{"formula": "Hf-Zr-Ti compound HfZrTi₄", "sg": "P6/mmm", "xc": "DFT (r2SCAN)", "E_form [eV atom⁻¹]": 0.03}
{"formula": "CsCrNbCl6", "sg": "Cc", "xc": "r2SCAN+U+rVV10", "E_form [eV atom⁻¹]": -1.60}
{"formula": "Ba-Ir compound Ba₂Ir", "sg": "P-3m1", "xc": "r2SCAN+rVV10", "E_form [eV atom⁻¹]": -0.08}
{"formula": "Mn₃W₂Cl₁₂ (manganese tungsten chloride)", "sg": "Cm", "xc": "r2SCAN+U+rVV10", "E_form [eV atom⁻¹]": -1.34}
{"formula": "La-Mg-Ru compound La₂MgRu₃", "sg": "P6₃/mmc", "case": "spin-unpolarized", "xc": "DFT (r2SCAN)", "E_form [eV atom⁻¹]": -0.08}
{"formula": "CoFe2CrO6", "sg": "R3", "xc": "hybrid DFT (HSE06)", "E_form [eV atom⁻¹]": -1.76}
{"formula": "Br₂I₂LiLu", "sg": "P2/c", "xc": "r2SCAN+rVV10", "E_form [eV atom⁻¹]": -1.67}
{"formula": "MgFeO2(OH)", "sg": "P3m1", "xc": "r2SCAN+rVV10", "E_form [eV atom⁻¹]": -1.96}
{"formula": "Br₇Cr₃Te", "sg": "P3m1", "xc": "r2SCAN+rVV10", "E_form [eV atom⁻¹]": -0.97}
{"formula": "TaNbS₄ (tantalum niobium sulfide)", "sg": "P-6m2", "xc": "r2SCAN+rVV10", "E_form [eV atom⁻¹]": -1.21}
{"formula": "CsAu₂Sb (cesium gold antimonide)", "sg": "R-3m", "xc": "DFT (r2SCAN)", "E_form [eV atom⁻¹]": -0.34}
{"formula": "KAu₃S₂ (potassium gold sulfide)", "sg": "R-3m", "xc": "HSEsol", "E_form [eV atom⁻¹]": -0.44}